Q: What does PBE give for potassium hydrosulfide in R3m?
A: The E<sub>form</sub> is -0.78 eV/atom.
When KHS (R-3m) is measured, the formation enthalpy is -265.1 kJ/mol (298 K).

Q: What does r2SCAN+rVV10 give for bismuth selenide in Pbcn (no spin)?
A: The E<sub>form</sub> is -0.38 eV/atom.
In experiments on Bi2Se3 (R-3m), the formation enthalpy is -140.2 kJ/mol.

Task: estimate the PBE result for AuLa in Pm-3m.
Answer: E<sub>form</sub> -0.78 eV/atom

Q: What does r2SCAN+U give for CrAl<sub>3</sub>O<sub>6</sub> in R3?
A: The E<sub>form</sub> is -3.13 eV/atom.

Task: estimate the r2SCAN+U result for Mo<sub>3</sub>Fe<sub>13</sub>O<sub>24</sub> in P-3m1.
Answer: E<sub>form</sub> -1.70 eV/atom

Q: What does r²SCAN give for Cu<sub>8</sub>Zr<sub>3</sub>P<sub>7</sub> in R-3m?
A: The E<sub>form</sub> is -0.66 eV/atom.

Task: estimate the r²SCAN result for Ir<sub>2</sub>Sc<sub>3</sub> in R-3.
Answer: E<sub>form</sub> -0.88 eV/atom

Q: What does r2SCAN+rVV10 give for InCd<sub>2</sub>CuSe<sub>4</sub> in I-4?
A: The E<sub>form</sub> is -0.63 eV/atom.

Task: estimate the r2SCAN+rVV10 result for PtBrCl in Pmn2<sub>1</sub>.
Answer: E<sub>form</sub> -0.38 eV/atom

Task: estimate the r2SCANh result for AlLu<sub>3</sub>O<sub>6</sub> in R-3.
Answer: E<sub>form</sub> -3.73 eV/atom

Q: What does r²SCAN give for RhOs<sub>2</sub>Pa<sub>3</sub>P<sub>3</sub> in P-6m2?
A: The E<sub>form</sub> is -1.07 eV/atom.

Task: estimate the r2SCAN+rVV10 result for Bi<sub>2</sub>KCl<sub>7</sub> in P1.
Answer: E<sub>form</sub> -1.42 eV/atom